Simulation summary

When AlMe2(OiPr) adsorbed on fluorinated wurtzite ZnO(10-10), with 11.9 F per nm² (coverage 0.75 per nm², intact) is calculated with r2SCAN+rVV10 (remark: the surface is metastable, as it has a lower form; at best metastable, as a reacted form is lower in r2SCAN+rVV10; a bond of the surface opens), the shortest bond from adsorbate O to surface Zn is 2.07 Å, the shortest bond from adsorbate Al to surface F is 1.78 Å, the largest change in Al-O bond length on adsorption is 0.201 Å and the largest change in C-O bond length on adsorption is 0.064 Å.

When dicobalt hexacarbonyl tert-butylacetylene adsorbed on bare amorphous InGaZnO4 (coverage 0.86 per nm², intact) is calculated with r2SCAN+rVV10 (remark: one small patch, and a learned potential made the glass), the shortest bond from adsorbate O to surface Zn is 2.25 Å, the largest change in Co-C bond length on adsorption is -0.029 Å and the largest change in C-O bond length on adsorption is 0.017 Å.